{"formula": "CsCuPTeSe2", "sg": "P21/c", "case": "temperature: 300, doping: 20", "xc": "r2SCAN meta-GGA", "Fermi surface complexity factor at 300 K for an electron concentration of 10²⁰ cm⁻³": 1.7, "thermoelectric power factor (PF) anisotropy ratio, best/worst axis, with electron doping optimized for the best axis (T = 300 K)": 3.4, "p-type Fermi surface complexity factor N_v*K* at 10²⁰ cm⁻³ and 300 K": 0.8, "best-to-worst-axis S²σ ratio at 300 K, at the hole concentration that maximizes the best-axis S²σ": 3.0}